DFT results

crystal & space group & case & theory & remark & result \\
\hline
monoclinic SnGe$_{5}$ & Cm, #8 & at 1 GPa & AM05 & - & computed band gap 0.0 eV \\
Sc3InO & Pm-3m & - & PBEsol & - & volume 17 Å³ per atom \\
AuCuSnTe3 & P21/m & on the lattice of AgCuSnTe3 & PBEsol & - & mean distance to the nearest neighbour 2.724 Å; mean distance from the Au site to its 6 nearest neighbours 2.867 Å \\
monoclinic Mo$_{2}$TaHfO$_{8}$ & C2/m, #12 & - & PET-OMat-S (machine-learned potential) & without LO-TO splitting & highest zone-center phonon 766 cm⁻¹ \\
rhombohedral In$_{3}$Pd$_{4}$ & R$\bar{3}$, #148 & - & PBEsol & without LO-TO splitting & highest zone-center phonon 192 cm⁻¹ \\
rhombohedral As$_{2}$Ga$_{2}$S$_{3}$Te$_{3}$ & R3m, #160 & -0.5% biaxial strain in the (0001) plane & rev-vdW-DF2 & - & computed band gap 0.0 eV \\
rhombohedral Ga$_{4}$V$_{8}$BC$_{3}$ & R3m, #160 & +0.8% biaxial strain in the (0001) plane & v2-sregTM & - & density of states within about 0.4 eV of the Fermi level 0.541 states/eV per atom \\
Y2Zr2O7 & Fd-3m & +2.4% uniaxial strain along [001] & HSE06 & - & volume 13 Å³ per atom \\
monoclinic C$_{6}$Cl$_{4}$O$_{2}$ & P2$_{1}$/c, #14 & at 1.5 GPa & r2SCAN+D3(BJ) & - & longest distance from C to its first shell of neighbours 1.481 Å; change in volume -8.545 % \\
monoclinic Ag$_{3}$Nb$_{5}$ & C2/m, #12 & - & PBEsol & - & density of states within about 0.2 eV of the Fermi level 0.850 states/eV per atom \\
Ce$_2$PdPt$_5$Al$_4$ & Cmmm & - & r2SCAN & - & magnetic moment 0.2 μB per atom \\
trigonal Mo$_{4}$Al$_{2}$Nb$_{3}$ & P$\bar{3}$m1, #164 & - & r2SCAN & - & bulk modulus 191 GPa \\
CaMgYTaO6 & F-43m & - & SevenNet-l3i5 (machine-learned potential) & - & formation energy -2.9 eV per atom \\
monoclinic Mg$_{2}$Sr$_{3}$As$_{4}$ & C2/m, #12 & - & LDA & doubtful: it includes the strain energy of another functional's geometry & formation energy -1.1 eV per atom \\
hexagonal CuNb$_{2}$ & P6$_{3}$/mmc, #194 & at 5 GPa & mBEEF & - & density of states within about 0.2 eV of the Fermi level 0.838 states/eV per atom \\
orthorhombic Ag$_{4}$TiMg & Cmmm, #65 & +0.75% uniaxial strain along [100] & PBEsol & - & volume 17 Å³ per atom \\
Hg4MgSe2Te3 & R3m & - & HSE06 & - & computed band gap 0.0 eV \\
orthorhombic V$_{2}$HfC$_{2}$ & Immm, #71 & - & PET-MAD-S 1.6 (machine-learned potential) & - & formation energy -0.8 eV per atom \\
orthorhombic CuPdLa$_{2}$Si$_{4}$ & Amm2, #38 & on the lattice of La2NiCuSi4 & PBEsol & - & density of states within about 0.2 eV of the Fermi level 0.277 states/eV per atom \\
rhombohedral AlZnNSe & R3m, #160 & - & r2SCAN+SOC & - & formation energy -0.7 eV per atom \\
tetragonal InPt$_{6}$Co & P4/mmm, #123 & - & PET-OMat-S (machine-learned potential) & not the ground state & formation energy -0.2 eV per atom \\
orthorhombic SnHg$_{2}$Cu$_{4}$GeO$_{8}$ & Amm2, #38 & - & MACE-MPA-0 (machine-learned potential) & - & formation energy -0.8 eV per atom \\
Sr2YO3 & P-3m1 & P3m1 order with 17% unlike pairs & r2SCAN & - & density 5.453 g/cm³; mean distance to the nearest neighbour 2.487 Å; lattice constant a 3.540 Å; lattice constant c 17.52 Å \\
tetragonal Ni$_{2}$PtFe$_{2}$Mn & P4mm, #99 & - & PBEsol & doubtful & volume 12 Å³ per atom \\